HSE run on KGdPdO3 (space group C2/m) finished: magnetic moment per atom = 1.17 μB per atom
HSE run on ordered Ga0.25Al0.75As (space group P3m1, trigonal) finished: calculated largest spacing between adjacent energy levels near the Fermi level = 1.912 eV, calculated E_gap (HOMO-LUMO) = 1.912 eV; vs experiment: Ga0.25Al0.75As (alloy, F-43m): band gap = 2.0 eV (300 K, indirect, Schottky barrier photoresponse)
HSE run on Bi5AuCa8 (space group I-4, tetragonal), neutral Ca vacancy (V_Ca) (site 1 of 2), supercell size: 28 atoms, reference: pure elements (remark: doubtful: it includes the strain energy of another functional's geometry) finished: E_form = 2.79 eV
DFT-LDA run on IrSc6Sb2 (space group P31m, trigonal), neutral Sb vacancy (V_Sb), supercell of 27 atoms finished: DOS within ~0.4 eV of E_F = 1.206 states/eV per atom
vdW-DF2 run on Ag8Au, (110)-oriented film, roughly 12 Å in thickness, corresponding to a {100} face of the cubic parent finished: DOS within ~0.2 eV of E_F = 0.283 states/eV per atom
GGA-PBEsol run on CaFe2Si2 (space group I4/mmm), (101) surface, 7.2 Å film finished: magnetic moment per atom = 0.47 μB per atom
PET-OMat-S (machine-learned potential) run on LaYAg2 (space group P4/mmm) finished: elastic stiffness constant C44 = 21.95 GPa, VRH Poisson's ratio = 0.338, polycrystalline longitudinal sound velocity = 3.442 km s⁻¹, speed of sound (shear waves, polycrystal) = 1.701 km s⁻¹, θ_D from the mean sound velocity = 191.6 K
r²SCAN run on NiPtCoSi3 (space group R3m, rhombohedral), neutral Si vacancy (V_Si) (next to 1 Co, 3 Ni, 3 Pt and 3 Si), supercell of 24 atoms finished: mean radial shift ⟨Δr⟩ of the defect's first neighbours (negative if inward) = 0.002 Å, largest host-atom relaxation distance = 0.086 Å
GGA-PBEsol run on BaTeSe2 (space group C2/c, monoclinic) finished: G_Hill = 14.70 GPa, Young's modulus (Voigt–Reuss–Hill average) = 36.38 GPa, VRH Poisson's ratio = 0.238, polycrystalline longitudinal sound velocity = 2.686 km s⁻¹, speed of sound (shear waves, polycrystal) = 1.575 km s⁻¹, θ_D from the mean sound velocity = 168.0 K
BEEF-vdW run on B2 RhAl (space group Pm-3m), Co substituting for Rh, 1 in 16 finished: DOS within ~0.4 eV of E_F = 0.378 states/eV per atom
N12 run on Cu2NiCo (space group P3m1, trigonal) (remark: doubtful: it includes the strain energy of another functional's geometry) finished: E_f = 0.05 eV/atom
HSE run on silver nickelate (space group C2/c, monoclinic), (001) surface, 7.4 Å thin film finished: calculated band gap E_g = 1.23 eV
optB88-vdW run on Ta10Ge7 (space group P-31m), (10-10) surface, 13.4 Å film finished: vacuum work function = 4.85 eV
r²SCAN+SOC run on BaMg2Si2 (space group I4/mmm), (100) surface, 9.2 Å film finished: DOS within ~0.2 eV of E_F = 0.303 states/eV per atom
r²SCAN+D3(BJ) run on ordered GaSe0.5S0.5 (space group R3m, rhombohedral), 2D slab, 1 layer thick (remark: doubtful) finished: conduction band minimum below the vacuum level = 3.48 eV
HISS run on Ga7CdMg (space group Imm2, orthorhombic) finished: DOS within ~0.4 eV of E_F = 0.310 states/eV per atom, energy of mixing ΔE_mix (reference states: MgCd8 and MgGa8, both in space group I4/mmm) = 12.02 meV per atom
HSE run on Hg2Cd2Te3S (space group P1, triclinic) finished: calculated band gap E_g = 0.73 eV
HISS run on ZnAgMg2Ba (space group I4mm, tetragonal) finished: DOS within ~0.2 eV of E_F = 0.599 states/eV per atom
r²SCAN run on Ag3Rh2Mg4 (space group P-3m1, trigonal), neutral Mg on the Rh site (Mg_Rh), supercell size: 36 atoms, reference: pure elements finished: E_form = 1.16 eV
GGA-PBEsol run on orthorhombic Ag2 Si2 Sm1 (space group Fmmm), Sc-on-Sm substitution, 1 out of 6 finished: DOS within ~0.4 eV of E_F = 1.469 states/eV per atom, electron spin polarization in an energy window around E_F = 15.97 %, total spin magnetic moment of the cell = 5.642 μB, maximum spin magnetic moment on a single atom = 5.550 μB
HSE run on SnSi6C7 (space group R3, rhombohedral) (remark: doubtful: it includes the strain energy of another functional's geometry) finished: E_f = -0.12 eV/atom
AM05 run on Sn2Nb (space group I4/mmm, tetragonal), (100) surface, 5.4 Å thin film finished: DOS within ~0.2 eV of E_F = 0.691 states/eV per atom
HSE run on AlNb14Ti (space group P4/mmm, tetragonal), neutral Nb vacancy (V_Nb) (site 1 of 5), supercell of 32 atoms finished: DOS within ~0.4 eV of E_F = 0.956 states/eV per atom
GGA-PBEsol run on Y2Al3Si2 (space group C2/m) finished: E_f = -0.61 eV/atom
GGA-PBEsol run on Ag5Pd2 (space group C2/m, monoclinic), neutral Ag vacancy (V_Ag) (site 3 of 3), 28-atom cell, Ag-rich growth conditions finished: E_form = 1.28 eV
r²SCAN run on NbMnIrAl (space group F-43m), (110) surface, 8.6 Å film (remark: doubtful) finished: vacuum work function = 4.45 eV
r²SCAN run on PdIrCs2O6 (space group P-3m1, trigonal), neutral H in an interstitial position (H_i), supercell of 30 atoms (remark: not the ground state) finished: largest host-atom relaxation distance = 0.297 Å
r²SCAN run on Cd6SSe3Te2 (space group Cm, monoclinic), neutral Te vacancy (V_Te) (site 2 of 2), supercell of 24 atoms finished: mean radial shift ⟨Δr⟩ of the defect's first neighbours (negative if inward) = -0.062 Å, largest host-atom relaxation distance = 0.838 Å
r²SCAN-L run on VSiC2 (space group P3m1), neutral V interstitial, 48-atom cell finished: DOS within ~0.4 eV of E_F = 0.448 states/eV per atom
GGA-PBEsol run on SnGe4S4Te (space group R3m), (11-20) surface, 7.8 Å film finished: calculated minimum direct band gap = 0.854 eV
HSE run on PtMo4Ta5 (space group P4/mmm, tetragonal), (101) surface, 6.3 Å thin film finished: calculated band gap E_g = 0.00 eV
HSE run on Cu2HfS3 (space group P21/m) finished: photon energy at which the absorption coefficient reaches 10 μm⁻¹ = 2.664 eV, optical reflectivity at a wavelength of 589 nm = 27.81 %, n at 589 nm = 3.219, optical constant k at λ = 589 nm = 0.194, n at 193 nm = 2.047, optical constant k at λ = 193 nm = 1.315